{"compound": "rhombohedral CaMg2Pd2Sn2", "space_group": "R-3m, No. 166", "method": "r2SCAN", "ε′(633 nm)": -6.0, "optical dielectric constant (imaginary part, 633 nm)": 5.4}